{"compound": "gas-phase reaction TaEt5 + NH3 → TaEt4(NH2) + C2H6", "method": "transition-state theory on ωB97M-V//PBE0-D3(BJ)", "remark": "not checked against measurements; the barrier from the reactants' complex may be much higher", "log10 of the rate per molecule in s⁻¹ at a co-reactant partial pressure of 100 Pa and 200 °C": -2.4, "log10 of the rate per molecule in s⁻¹ at a co-reactant partial pressure of 100 Pa and 300 °C": -1.5, "log10 of the rate per molecule in s⁻¹ at a co-reactant partial pressure of 100 Pa and 400 °C": -0.9}
{"compound": "bare ruthenium(0001) versus amorphous SiO₂, OH coverage 4.1 nm⁻²", "system": "initial uptake of bis(ethylcyclopentadienyl)ruthenium after the inhibitor butanoic acid (100 Pa; a layer with a one-molecule gap in each cell wherever it stays), precursor pressure of 10 Pa", "method": "transition-state theory on optB88-vdW//r²SCAN+rVV10 (no better than guessing on published processes)", "remark": "r2SCAN+rVV10 missed its lab check on sticking probabilities; first steps on ideal surfaces, not a film's selectivity; one patch of a glass that a learned potential made; the slab has a lower form; this approach missed its lab check on selectivity; uptake on Ru(0001) is rough; uptake on SiO2 is rough", "log10 of the relative uptake rate on Ru(0001) versus SiO₂ at 150 °C": -5.3}
{"compound": "adsorbate-free α-Al₂O₃(0001)", "system": "ordered monolayer of the alcohol C18H38O (R-OH → RO* + H*, R = octadecyl, H* on a surface anion), molecular coverage 5.11 nm⁻², 1 per periodic cell", "method": "r²SCAN+rVV10 on rev-vdW-DF2 geometries", "remark": "this kind of calculation missed its lab check; such changes were mostly too negative", "work function change upon coating (vacuum level shift, no band bending) [eV]": 1.05}
{"compound": "B on In's site in free-standing monolayer InSe", "method": "rev-vdW-DF2", "remark": "not checked against measurements", "formation energy when neutral (from α-B and solid In) [eV]": 1.70}
{"compound": "gas-phase reaction CuCp(PEt3) → CuCp + PEt3", "method": "ωB97M-V//PBE0-D3(BJ)", "remark": "this method missed its lab check; unsure, as CCSD(T) disagrees", "DH_298 (bond dissociation enthalpy) [kJ/mol]": 216.7, "Gibbs free energy of reaction at 298 K and 1 bar [kJ/mol]": 171, "Gibbs free energy of reaction at 500 K and 1 bar [kJ/mol]": 138, "Gibbs free energy of reaction at 700 K and 1 bar [kJ/mol]": 104}
{"compound": "bare Ir(111) surface", "system": "Ru atom (in C14H17Ru; bonded to 6 C, and to 3 Ir of the surface) of reacted Ru(EtCp)2 (split into C14H17Ru (on Ir) and H (on Ir)), coverage = 0.98/nm2", "method": "r²SCAN ΔSCF on r²SCAN+rVV10 geometries", "remark": "its lab check passed, but had no case like this; its calibration, in a metal, may not carry over; other products may be lower; less sure for a transition metal in a compound", "ruthenium 3d5/2 electron binding energy below the Fermi level after calibration against a single experimental peak [eV]": 279.97}
{"compound": "bare TiN (100) substrate", "system": "Cl atom (in Cl2Hf; bonded to Hf, and to Ti of the surface; one of 2 alike) of the adsorbed product of the step HfCl3* → HfCl2* + Cl* (earlier: HfCl4 dissociates at its bond to Cl), coverage = 0.86/nm2", "method": "PBEsol ΔSCF on r²SCAN+rVV10 geometries", "remark": "not checked against measurements; the product may have lower forms", "chemical shift of the chlorine 2p3/2 binding energy relative to chlorine bonded to hafnium in HfCl₄ vapour, corrected by adding the work function of the adsorbate-free surface [eV]": -3.66}
{"compound": "thermal atomic layer deposition of Rh on Rh(111) from Rh(CH₂CHCH₂)(CO)₂ and N₂H₄, with Rh(CH₂CHCH₂)(CO)₂ dosed first", "system": "doses: 10 Pa for 2 s then 100 Pa for 10 s, with 5 s purges", "method": "a mean-field microkinetic model on rev-vdW-DF2 (worse than guessing on published processes)", "remark": "this model missed its lab check; the model has no sink for the precursor's carbon, so any that stays limits growth; no growth of Rh, with solid C favoured; that may be false, as this functional puts deposition too far uphill", "net Rh deposition per ALD cycle at 100 °C [atoms/nm²]": 0.00, "net Rh deposition per ALD cycle at 200 °C [atoms/nm²]": 0.10}
{"compound": "a-Si₃N₄ surface bearing 4.3 NH₂ groups and 4.3 NH groups per nm²", "system": "reaction N-H* + Hf(OtBu)4 → N-Hf(OtBu)3* + tBuOH (Hf(OtBu)4 = tetrakis(tert-butoxo)hafnium) at a full inhibitor layer of acetic acid (bound by AcOH + NH2* → C2H3O2* + NH3; 4.3 per nm²), supercell area 1.16 nm², p_gas = 10 Pa", "method": "transition-state theory on HSE06-D3(BJ)//r²SCAN+rVV10", "remark": "not checked against measurements; from a constrained structure, not a true saddle; its edge-sharing tetrahedra may be unusually reactive; one patch of a glass that a learned potential made; the slab has a lower form; with estimated vibrations", "log10 of the probability of reaction per gas-surface collision at 250 °C": -28.8}
{"compound": "aqueous-phase reaction [BF₂(OH)₂]⁻ + H₂O → [BF(OH)₃]⁻ + HF", "system": "1 M undissociated species in pure water, implicit solvent only", "method": "LC-ωPBE-D3(BJ)/SMD//B3LYP-D4", "remark": "ωB97M-V favors borates' fluorination far too much, to judge by measurements; the continuum hydrates HF too weakly", "ΔG at 25 °C [kJ/mol]": 54.5}
{"compound": "S replacing Si at the (111) twin boundary in NiSi with the MnP structure", "system": "one segregated atom for every 1.14 nm² of boundary", "method": "DFT-PBEsol", "remark": "not checked against measurements", "minimum segregation energy over all sites, relative to a substitutional site in bulk NiSi (negative if bound) [eV]": -0.55}
{"compound": "outward N diffusion at RuAl(100) (Al-terminated)", "system": "nitrogen at 1.4 atoms/nm², resurfacing from the most favorable site at most 2.15 Å deep to the most favorable surface site", "method": "BEEF-vdW on rescaled rev-vdW-DF2 geometries", "remark": "not checked against measurements", "ZPE-uncorrected overall barrier [eV]": 0.84}
{"compound": "the aqueous cleavage of the Si-H bond of Si(SiH3)(PH2)(OH)-H (a cluster model of silicon with phosphorus) by HF", "system": "3 further explicit waters, etchant at 1 mol/L, an alternative to the lowest path found, associative path", "method": "r²SCAN-D4/SMD//B3LYP-D4", "remark": "this method missed its lab check; a structure keeps a stray imaginary mode", "ΔG‡ at 25 °C (maximum rise in G from the reactants or any prior minimum) [kJ/mol]": 52.7}
{"compound": "V_O near the interface of SiO₂ on Si₀.₇₅Ge₀.₂₅(001), Si₀.₇₅Ge₀.₂₅ lattice-matched in plane to Si", "system": "5.7 Å into the amorphous SiO2 from interface 1, total charge 0, reaction: Si-Si + H2O → Si-OH + H-Si", "method": "DFT-r2SCAN", "remark": "one path at one site in one model; not checked against measurements", "barrier for the forward reaction [eV]": 1.41, "back-reaction barrier, Eb,rev [eV]": 3.16, "EFS − EIS [eV]": -1.75}
{"compound": "near-interfacial nitrogen vacancy in the Al₂O₃/GaN(0001) system", "system": "6.2 Å into the GaN from interface 2, the N face, (000-1), of GaN against Al2O3, total charge +2, reaction: H in the N vacancy → the vacancy + H on a nearby anion", "method": "r²SCAN + transition-state theory with a kT/h prefactor", "remark": "one path at one site in one model; the products have a lower arrangement; not checked against measurements", "log10(k_rev/s⁻¹) with zero-point energy correction at 125 °C": 3.8, "log10(k_rev/s⁻¹) with zero-point energy correction at 400 °C": 7.7}
{"compound": "interstitial O in amorphous In-Ga-Zn oxide (In:Ga:Zn = 2:3:1)", "system": "at a site where it rests at charge 0 as a peroxide ion, with O bonded to In at 2.13 Å, In at 2.19 Å, and O bonded to Ga at 2.00 Å, Zn at 2.01 Å", "method": "HSE06 (relaxed in HSE06)", "remark": "a learned potential made the glass; not checked against measurements, and a related check on crystals missed; one site in one model", "E_CBM - E(0/-) [eV]": 0.11, "E_CBM - E(-/2-) [eV]": 1.61, "E(0/2-) - E_VBM [eV]": 1.88, "E(0/-) - E_VBM [eV]": 2.63, "E(-/2-) - E_VBM [eV]": 1.13}
{"compound": "the gas-phase ion-pair formation e⁻ + WSF → WF⁺ + S⁻ + e⁻", "method": "ωB97M-V//ωB97X-D3(BJ)", "remark": "not checked against measurements", "thermodynamic threshold (T = 0 K) [eV]": 11.43}
{"compound": "the reaction AlHI2* → AlHI* + I* on Al-terminated θ-CuAl2(001)", "method": "optB88-vdW//rev-vdW-DF2", "remark": "the same calculation in rev-vdW-DF2 missed its lab check", "forward activation barrier from the adsorbed reactant [eV]": 0.15, "apparent activation energy relative to the gas-phase reactant [eV]": -1.92}
{"compound": "rutile SnO2", "space_group": "P42/mnm", "system": "Fe on Sn's site, charge -1, spin 5/2, about D2h symmetry, nucleus: Sn with 6 O at 2.03 to 2.08 Å, 3.69 Å from the atom with the most spin, mean of 8 alike", "method": "PBEsol on HSE06 geometries", "local spin population from Voronoi analysis [electrons]": 0.005}
{"compound": "Al at the coincidence interface of Cu(111) with Ta-terminated WC-type TaN(0001)", "system": "one solute atom per 0.66 nm², matched at 4:3 surface cells, rotated by 30°, TaN strained by -0.6% and -0.6%", "method": "DFT-PBEsol", "remark": "not checked against measurements; an idealized interface, with no sites tried inside the TaN", "minimum segregation energy over all sites, relative to a substitutional site in bulk Cu (negative if bound) [eV]": -0.10}
{"compound": "wurtzite Al0.67Sc0.33N with Be on 6.25% of the cation sites and compensating vacancies on 2.08% of the N sites", "system": "stress-free, one quasi-random Al29Sc16Be3N47 cell", "method": "r²SCAN+rVV10", "longitudinal bulk acoustic wave velocity along the c axis, open circuit [km s⁻¹]": 8.73}
{"compound": "Si₂ON₂", "space_group": "Cmc2₁, No. 36", "system": "S atom occupying a N lattice site (SN)", "method": "DD-RSH-CAM", "remark": "a further charge may be stable; this method missed its lab check", "highest thermodynamically stable charge state [e]": 1, "lowest stable charge state q [e]": -3}
{"compound": "2H-WSe₂", "system": "Cu atom occupying a W lattice site (CuW), atoms exchanged with reservoirs of the pure elements", "method": "rev-vdW-DF2 with HSE06 band edges", "remark": "not checked against measurements", "formation energy (EF = Eg/2) [eV]": 4.31, "thermodynamically stable charge state at EF = E_VBM + Eg/2 [e]": -1}
{"compound": "ferroelectric orthorhombic HfO₂", "system": "Br hopping between interstitial positions, path: the lowest for long-range travel along one line, charge +1", "method": "DFT-r2SCAN", "remark": "a rival form or path lies close; not checked against measurements", "lowest eigenvalue of the saddle-point elastic dipole tensor relative to the orientation-averaged ground state (positive for lattice expansion) [eV]": -14.2, "intermediate principal value of the saddle-point elastic dipole tensor relative to the orientation-averaged ground state (positive = expansive) [eV]": -5.2, "largest principal value of the saddle-point elastic dipole tensor relative to the orientationally averaged ground-state dipole tensor (positive for lattice expansion) [eV]": 12.1}